First-principles data

At the PET-OMat-S (machine-learned potential) level, WNbAsP (Imm2) shows a Voigt–Reuss–Hill shear modulus of 90.12 GPa, a VRH Young's modulus of 233.1 GPa, a Poisson's ratio (Voigt–Reuss–Hill average) of 0.293, a longitudinal wave speed cL in a polycrystal of 5.614 km/s, a transverse sound velocity vt of the polycrystalline aggregate of 3.037 km/s and a Debye temperature from elastic constants of 398.3 K.
According to DFT-LDA, Pb6SiO8 (F-43m) has a Voigt–Reuss–Hill shear modulus of 23.09 GPa, a VRH Young's modulus of 58.98 GPa, an elastic tensor component C11 of 64.04 GPa, an elastic tensor component C12 of 34.20 GPa and an elastic tensor component C44 of 30.94 GPa.
According to SevenNet-0 (machine-learned potential), YMnCo4 intermetallic (F-43m) has a Voigt–Reuss–Hill shear modulus of 29.54 GPa, a VRH Young's modulus of 81.39 GPa, an elastic tensor component C11 of 137.7 GPa, an elastic tensor component C12 of 97.27 GPa, an elastic tensor component C44 of 38.13 GPa and a Poisson's ratio (Voigt–Reuss–Hill average) of 0.378.
According to SevenNet-0 (machine-learned potential), Rb2SeI4 (I4/mmm) has a Voigt–Reuss–Hill shear modulus of 3.10 GPa, a VRH Young's modulus of 8.11 GPa, an elastic tensor component C11 of 10.26 GPa, an elastic tensor component C12 of 5.29 GPa, an elastic tensor component C13 of 5.57 GPa and an elastic tensor component C33 of 10.87 GPa.
At the PET-MAD-S 1.6 (machine-learned potential) level, La4Sc intermetallic (I4/m) (remark: doubtful: it relaxed to a cell whose proportions differ from the given one's by over 8%) shows a Voigt–Reuss–Hill shear modulus of 10.42 GPa, a VRH Young's modulus of 28.40 GPa, an elastic tensor component C11 of 45.16 GPa, an elastic tensor component C12 of 31.87 GPa, an elastic tensor component C13 of 28.28 GPa and an elastic tensor component C33 of 42.90 GPa.
According to DFT (PBEsol), YRa2PO6 (Fm-3m) has a Voigt–Reuss–Hill shear modulus of 90.46 GPa, a VRH Young's modulus of 228.1 GPa, a Poisson's ratio (Voigt–Reuss–Hill average) of 0.261, a longitudinal wave speed cL in a polycrystal of 5.772 km/s and a transverse sound velocity vt of the polycrystalline aggregate of 3.284 km/s.
According to PET-MAD-S 1.6+D3(BJ) (machine-learned potential), Al4PAs3 (P-4m2) has a Voigt–Reuss–Hill shear modulus of 41.85 GPa, a VRH Young's modulus of 105.3 GPa, an elastic tensor component C11 of 137.1 GPa, an elastic tensor component C12 of 26.51 GPa, an elastic tensor component C13 of 54.15 GPa and an elastic tensor component C33 of 109.3 GPa.
According to DFT (PBEsol), NaCs2SbSe4 (I-42m) has a Voigt–Reuss–Hill shear modulus of 5.20 GPa, a VRH Young's modulus of 13.97 GPa, an elastic tensor component C11 of 30.85 GPa, an elastic tensor component C12 of 7.64 GPa and an elastic tensor component C13 of 5.34 GPa.
According to DFT (PBEsol), CdAgAsS4 (I-4) has a Voigt–Reuss–Hill shear modulus of 18.23 GPa, a VRH Young's modulus of 46.58 GPa, an elastic tensor component C11 of 57.99 GPa, an elastic tensor component C12 of 35.14 GPa and an elastic tensor component C13 of 24.74 GPa.
According to PET-OMat-S (machine-learned potential), Nb3Mo5 (Amm2) has a Voigt–Reuss–Hill shear modulus of 76.02 GPa, a VRH Young's modulus of 204.6 GPa, a Poisson's ratio (Voigt–Reuss–Hill average) of 0.346, a longitudinal wave speed cL in a polycrystal of 5.836 km/s, a transverse sound velocity vt of the polycrystalline aggregate of 2.835 km/s and a Debye temperature from elastic constants of 371.4 K.
At the MACE-MPA-0 (machine-learned potential) level, SrLuO4 (Cm) shows a Voigt–Reuss–Hill shear modulus of 26.90 GPa, a VRH Young's modulus of 71.69 GPa, a Poisson's ratio (Voigt–Reuss–Hill average) of 0.333, a longitudinal wave speed cL in a polycrystal of 4.172 km/s, a transverse sound velocity vt of the polycrystalline aggregate of 2.089 km/s and a Debye temperature from elastic constants of 285.0 K.
According to PET-OMAD-S (machine-learned potential), CdBeGe2As4 (I-4) has a Voigt–Reuss–Hill shear modulus of 33.87 GPa, a VRH Young's modulus of 86.35 GPa, an elastic tensor component C11 of 94.76 GPa, an elastic tensor component C12 of 48.99 GPa, an elastic tensor component C13 of 48.24 GPa and an elastic tensor component C33 of 94.33 GPa.
According to PET-OMat-S (machine-learned potential), Cd2Ge2P3Sb (C2) has a Voigt–Reuss–Hill shear modulus of 30.56 GPa, a VRH Young's modulus of 77.31 GPa, a Poisson's ratio (Voigt–Reuss–Hill average) of 0.265, a longitudinal wave speed cL in a polycrystal of 4.459 km/s, a transverse sound velocity vt of the polycrystalline aggregate of 2.522 km/s and a Debye temperature from elastic constants of 284.6 K.
At the PET-OMAD-S (machine-learned potential) level, HfZr2GeO8 (I-4) shows a Voigt–Reuss–Hill shear modulus of 61.60 GPa, a VRH Young's modulus of 168.2 GPa, a highest Γ-point phonon frequency of the simulation cell of 730.5 cm^-1, an energy of mixing ΔE_mix (reference states: ZrGeO4 and ZrHfO4, both in space group I41/a) of -11.06 meV per atom and a Poisson's ratio (Voigt–Reuss–Hill average) of 0.366.
At the rVV10 level, TiHf3S5Se3 (P3m1) shows a Voigt–Reuss–Hill shear modulus of 20.34 GPa, a VRH Young's modulus of 51.65 GPa, an elastic tensor component C11 of 121.3 GPa, an elastic tensor component C12 of 26.28 GPa, an elastic tensor component C13 of 11.91 GPa and an elastic tensor component C33 of 41.73 GPa.
According to SevenNet-l3i5 (machine-learned potential), SiGeSe4O12 (P-1) has a Voigt–Reuss–Hill shear modulus of 25.13 GPa, a VRH Young's modulus of 62.40 GPa, a highest Γ-point phonon frequency of the simulation cell of 806.7 cm^-1, a Poisson's ratio (Voigt–Reuss–Hill average) of 0.241, a longitudinal wave speed cL in a polycrystal of 4.340 km/s and a transverse sound velocity vt of the polycrystalline aggregate of 2.534 km/s.
At the PET-OMat-S+D3(BJ) (machine-learned potential) level, In4GaBAs6 (Cm) shows a Voigt–Reuss–Hill shear modulus of 27.55 GPa, a VRH Young's modulus of 71.78 GPa, a highest Γ-point phonon frequency of the simulation cell of 565.9 cm^-1, a Poisson's ratio (Voigt–Reuss–Hill average) of 0.303, a Vickers hardness (empirical model) of 4.159 GPa and a longitudinal wave speed cL in a polycrystal of 4.197 km/s.
According to MACE-MPA-0 (machine-learned potential), Pb5CdS2Se4 (P1) has a Voigt–Reuss–Hill shear modulus of 16.60 GPa, a VRH Young's modulus of 39.14 GPa, a Poisson's ratio (Voigt–Reuss–Hill average) of 0.179, a longitudinal wave speed cL in a polycrystal of 2.398 km/s, a transverse sound velocity vt of the polycrystalline aggregate of 1.499 km/s and a Debye temperature from elastic constants of 160.7 K.
According to DFT (PBEsol), AlGa2B2As5 (R3m) has a Voigt–Reuss–Hill shear modulus of 54.04 GPa, a VRH Young's modulus of 134.1 GPa, an elastic tensor component C11 of 157.8 GPa, an elastic tensor component C12 of 44.97 GPa, an elastic tensor component C13 of 42.52 GPa and an elastic tensor component C33 of 205.4 GPa.
According to MACE-MPA-0 (machine-learned potential), MgRh3In2 intermetallic (P-3m1) has a Voigt–Reuss–Hill shear modulus of 58.27 GPa, a VRH Young's modulus of 152.5 GPa, an elastic tensor component C11 of 224.7 GPa, an elastic tensor component C12 of 93.46 GPa, an elastic tensor component C13 of 77.19 GPa and an elastic tensor component C33 of 250.4 GPa.
At the PET-OMat-S (machine-learned potential) level, VFeSb (F-43m) shows a Voigt–Reuss–Hill shear modulus of 61.01 GPa, a VRH Young's modulus of 161.2 GPa, an elastic tensor component C11 of 280.7 GPa, an elastic tensor component C12 of 84.89 GPa, an elastic tensor component C44 of 44.02 GPa and a Poisson's ratio (Voigt–Reuss–Hill average) of 0.321.
According to DFT (PBEsol), magnesium tungsten sulfide (MgWS4) (P2/c) has a Voigt–Reuss–Hill shear modulus of 17.81 GPa, a VRH Young's modulus of 49.09 GPa, a Poisson's ratio (Voigt–Reuss–Hill average) of 0.378, a longitudinal wave speed cL in a polycrystal of 4.419 km/s, a transverse sound velocity vt of the polycrystalline aggregate of 1.956 km/s and a Debye temperature from elastic constants of 242.1 K.
According to PET-OMat-S (machine-learned potential), Y2Co2RhPb intermetallic (C2/m) has a Voigt–Reuss–Hill shear modulus of 34.40 GPa, a VRH Young's modulus of 93.17 GPa, a Poisson's ratio (Voigt–Reuss–Hill average) of 0.354, a longitudinal wave speed cL in a polycrystal of 4.105 km/s, a transverse sound velocity vt of the polycrystalline aggregate of 1.950 km/s and a Debye temperature from elastic constants of 246.8 K.
According to DFT (r2SCAN), marcasite iron disulfide (external pressure of 8 GPa) has a Voigt–Reuss–Hill shear modulus of 151.2 GPa, a VRH Young's modulus of 359.7 GPa, a Poisson's ratio (Voigt–Reuss–Hill average) of 0.190, a longitudinal wave speed cL in a polycrystal of 8.748 km/s and a transverse sound velocity vt of the polycrystalline aggregate of 5.413 km/s. As measured, FeS2 (pyrite, Pa-3) at ambient pressure has a shear modulus of 132.5 GPa (isotropic polycrystalline average), a Young's modulus of 299.9 GPa, a Poisson's ratio of 0.15, a longitudinal speed of sound of 8000 m/s (average velocity for the mineral) and a transverse speed of sound of 5.18 km/s.
At the DFT (r2SCAN) level, Sc2YN3 (P-3m1) shows a Voigt–Reuss–Hill shear modulus of 147.3 GPa, a VRH Young's modulus of 352.8 GPa, an elastic tensor component C11 of 389.9 GPa, an elastic tensor component C12 of 99.62 GPa and an elastic tensor component C13 of 90.66 GPa.
At the PET-OMat-S (machine-learned potential) level, Ca2Bi3 intermetallic (Immm) shows a Voigt–Reuss–Hill shear modulus of 15.49 GPa, a VRH Young's modulus of 40.88 GPa, a Poisson's ratio (Voigt–Reuss–Hill average) of 0.320, a longitudinal wave speed cL in a polycrystal of 2.869 km/s, a transverse sound velocity vt of the polycrystalline aggregate of 1.477 km/s and a Debye temperature from elastic constants of 153.4 K.
At the rVV10 level, ZnMgI3Br (P1) shows a Voigt–Reuss–Hill shear modulus of 3.74 GPa, a VRH Young's modulus of 10.00 GPa and a Poisson's ratio (Voigt–Reuss–Hill average) of 0.337.
According to DFT (r2SCAN), indium bismuth antimonide (In4BiSb3) (P-43m) has a Voigt–Reuss–Hill shear modulus of 20.86 GPa, a VRH Young's modulus of 53.62 GPa, a highest Γ-point phonon frequency of the simulation cell of 170.0 cm^-1, an energy of mixing ΔE_mix (reference states: InSb and InBi, both in space group F-43m) of 3.831 meV per atom, a Poisson's ratio (Voigt–Reuss–Hill average) of 0.285 and a longitudinal wave speed cL in a polycrystal of 3.414 km/s.
According to DFT (r2SCAN), Sc2Ti2O7 (C2/m) has a Voigt–Reuss–Hill shear modulus of 51.98 GPa, a VRH Young's modulus of 139.5 GPa, a highest Γ-point phonon frequency of the simulation cell of 885.2 cm^-1, a Poisson's ratio (Voigt–Reuss–Hill average) of 0.342, a longitudinal wave speed cL in a polycrystal of 7.963 km/s and a transverse sound velocity vt of the polycrystalline aggregate of 3.905 km/s.
At the PET-MAD-S 1.6 (machine-learned potential) level, rubidium copper zinc selenide (RbCuZnSe2) (Cmme) shows a Voigt–Reuss–Hill shear modulus of 8.64 GPa, a VRH Young's modulus of 22.99 GPa, a highest Γ-point phonon frequency of the simulation cell of 304.1 cm^-1, a Poisson's ratio (Voigt–Reuss–Hill average) of 0.330, a longitudinal wave speed cL in a polycrystal of 2.674 km/s and a transverse sound velocity vt of the polycrystalline aggregate of 1.346 km/s.
At the PET-MAD-S 1.6 (machine-learned potential) level, BaAu2InSn intermetallic (I-4m2) shows a Voigt–Reuss–Hill shear modulus of 20.62 GPa, a VRH Young's modulus of 55.58 GPa, an elastic tensor component C11 of 89.35 GPa, an elastic tensor component C12 of 34.71 GPa, an elastic tensor component C13 of 55.48 GPa and an elastic tensor component C33 of 78.95 GPa.
At the PET-OMAD-S (machine-learned potential) level, bcc barium shows a Voigt–Reuss–Hill shear modulus of 5.21 GPa, a VRH Young's modulus of 12.42 GPa, an elastic tensor component C11 of 12.89 GPa, an elastic tensor component C12 of 3.67 GPa, an elastic tensor component C44 of 5.65 GPa and a Poisson's ratio (Voigt–Reuss–Hill average) of 0.193. As measured, it has a shear modulus of 5 GPa, a Young's modulus of 12.85 GPa (bcc (A2), 298 K), a C11 of 12.6 GPa (single crystal), a C12 of 8 GPa (single crystal), a C44 of 9.5 GPa (single crystal) and a Poisson's ratio of 0.28 (bcc, polycrystal, derived from measured elastic moduli).